DFT results

Within HSE06 on r2SCAN geometries (VASP), Al solute atom at an Si lattice site, coherent TB on (111), in cubic silicon (#227) (q = 0, with its own carrier (heavy-doping limit), referenced to the same site in the bulk) (remark: not checked against measurements; the cell has little or no gap) is found to have a segregation energy in a hexagonally stacked layer 1.2 Å from the fault centre of -0.068 eV and a site energy ΔE in a cubic (ABC) stacking environment, 2.0 Å from the central plane of the planar defect of -0.060 eV.
Within r2SCAN on r2SCAN+rVV10 geometries, an F atom (in F5W; bonded to W; one of 4 alike) of the adsorbed product of the step O-H* + WF6 → O-WF5* + HF on hydroxyl-terminated wurtzite ZnO(0001) with bridging OH at a surface density of 5.6 nm⁻² (at a coverage of 0.92/nm²) (remark: the slab has an unscreened polarization field; the product may have lower forms; less sure, as electrons probably drifted into a level that the hole pulls down) is found to have a F Bader charge (core-hole state, incl. hole charge) of 0.04 e and a core-hole-induced increase in the adsorbate's Bader electron count (overestimates CT) of 0.32.
Within ωB97X-D3(BJ), the gas-phase ligand exchange Ir(acac)(CO)2 + SiH2I2 → IrI(CO)2 + SiH2IOC(CH3)(CHC(CH3)(O)) (acac: acetylacetonate) is found to have a ΔS of reaction at 1 bar and 298 K of 31.6 J/(mol K) and a zero-point energy correction to the reaction enthalpy of -0.1 kJ mol⁻¹.
A surface Hf atom (bonded to 6 O, and to Cl of the adsorbate; 1.3 Å below the adsorbate-free surface's top heavy atom; one of 2 alike) beside reacted Cl2 (split into Cl (on O) and Cl (on Hf)) on clean (-111)-oriented monoclinic HfO2 surface (at a coverage of 0.76/nm²) was studied in HSE06 ΔSCF on r2SCAN+rVV10 geometries (remark: its lab check passed, but had no case like this; its calibration, in a metal, may not carry over; other products may be lower; less sure for a transition metal in a compound), where its Hf 4f7/2 core ionization energy (relative to the vacuum level of the surface with no adsorbate, calibrated using one experimental peak) equals 21.69 eV.
Within rev-vdW-DF2, Ni(PF3)4 on the mixed aluminum/nickel-terminated NiAl (110) surface is found to have an intramolecular Ni–P bond length of the adsorbed species of 2.10 Å and an intramolecular F–P bond length of the adsorbed species of 1.58 Å.
Within scalar-relativistic LDA, the Mn–Hf pair (neutral atoms, isolated) (head-on impact, CM-frame energies, lowest electronic state obtained) (remark: not checked against measurements) is found to have a classical turning point at 300 eV of 0.829 Å, a classical turning point at 1000 eV of 0.626 Å and a classical turning point at 3000 eV of 0.4536 Å.
An H atom (neighbours Ga at 1.58 Å (which has 2 O), In at 2.17 Å (5 O); nearest O at 2.40 and 2.66 Å) at an O vacancy holding two H (charge 0; as two H on metals; the missing O was bonded to 2 In, 1 Ga and 1 Zn; nearest metals In at 1.8 Å, Ga at 2.1 Å, Zn at 2.4 Å, In at 2.4 Å and In at 3.4 Å) in amorphous phase of In-Ga-Zn-O with 2:3:1 cation stoichiometry was studied in LAK on r2SCAN geometries (remark: such values missed their lab check, which had only other elements; a learned potential made the glass), where its ²H C_Q equals 0.086 MHz and its η (EFG) equals 0.07.
The jump of one solute Cu atom into a neighboring Ag vacancy in Ag (Fm-3m) (2.9 Å jump with fractional vector 0, 0.5, 0.5) was studied in RPBE (remark: not checked against measurements), where its migration barrier equals 0.50 eV.
orthorhombic copper germanide (r²SCAN geometry, a < c < b setting) was studied in HSE06 + Boltzmann transport with a constant mean free path (remark: the same calculation in r2SCAN missed its lab check), where its apparent carrier conc. n_Hall at 295 K (from magnitude of avg. RH) equals 5.72 ×10²² cm⁻³ and its carrier Hall mobility normalised to a mean free path of 1 nm at 295 K equals 1.15 cm² V⁻¹ s⁻¹.
The reaction aniline → NHPh* + H* (by N-H scission) on Cu2O(100) with a bridging OH density of 5.6 nm⁻², as a model of the native oxide on Cu (supercell area of 1.43 nm²) was studied in HSE06-D3(BJ)//r2SCAN+rVV10 (remark: not checked against measurements), where its ΔE, separated reactants → adsorbed products equals -1.00 eV.
wurtzite AlN co-doped with Mg (4.17% of cation sites) and Ta (2.08% of cation sites) (no applied stress, one SQS realization with cell contents Al45Mg2TaN48, uniformly poled (one domain)) was studied in r2SCAN meta-GGA (remark: the same calculation in r2SCAN+rVV10 missed its lab check), where its piezoelectric strain constant d33 equals 5.8 pm/V, its piezoelectric strain constant d31 equals -2.3 pm/V, its piezoelectric strain constant d15 equals -2.5 pm/V and its thin-film piezoelectric coefficient d33,f along c, substrate-clamped equals 4.43 pm/V.
An O atom (bonded to 1 In and 2 Ga; to 2 In and 1 Ga without the defect; 1.63 Å from the defect) at interstitial H (charge -1; as a hydroxyl; nearest metals Ga at 2.2 Å, In at 2.5 Å, Zn at 2.6 Å, Ga at 2.7 Å and Ga at 2.8 Å) in non-crystalline InGaZnO4 formed by cooling at 3 kelvin per picosecond was studied in LAK on r2SCAN geometries (remark: such values missed their lab check; a learned potential made the glass; it may ionize in a larger cell; metals trap two of the electrons, and in HSE06 such forms are almost never as stable as charge +1; includes a lasting rearrangement of the glass), where its NQCC C_Q for ¹⁷O equals -3.73 MHz.
Within PBE0-D3(BJ)//ωB97X-D3(BJ), gaseous ZrH3 (name: zirconium trihydride) (remark: not checked against measurements) is found to have a vertical ionization energy of 7.68 eV, an adiabatic ionization energy of 7.46 eV and a vertical electron affinity EA_v of 0.61 eV.
(dimethylamino)dimethyl(3,3,3-trifluoropropyl)silane adsorbed on methylated amorphous SiO2 with 2.8 Si-CH3/nm² and 1.4 OH/nm² (model of SiOCH) (supercell area of 1.45 nm²) was studied in optB88-vdW//r2SCAN+rVV10 (remark: not checked against measurements; one patch of a glass that a learned potential made; the slab may have a lower form), where its molecular adsorption energy (negative if bound) equals -1.15 eV.
Within HISS + one-dimensional multiphonon theory with HSE06 coupling, an antimony substitutional on nitrogen (Sb_N) in β-silicon nitride (N site, CN = 3 (Si), d_avg = 1.74 Å, M = 1 μB (q = +1), 0 μB (q = 0)) (remark: it has rearranged away from the named sites; one charge is never the lowest (negative U); from an extrapolated curve; other routes probably dominate; such values missed their lab check badly, and real capture can be far faster) is found to have a hole capture cross section by direct multiphonon emission at room temperature for the defect in charge state 0 of 3e-20 cm².
the gas-phase dissociative electron attachment e⁻ + WOF4(NHMe2) → WOF3(NHMe2) + F⁻ was studied in PBE0-D3(BJ)//ωB97X-D3(BJ) (remark: not checked against measurements), where its 0 K thermochemical threshold energy equals 1.64 eV.